Computed values

m-HfO₂, S_{O}-Si_{Hf} associate by HSE06 (remark: S_O–Si_Hf(+4) has rearranged away from the named sites; a level of S_O–Si_Hf may be missing) -> pairing energy (positive means attraction) for S_{O}⁴⁺ + Si_{Hf}⁰ -> (S_{O}-Si_{Hf})⁴⁺ 3.62 eV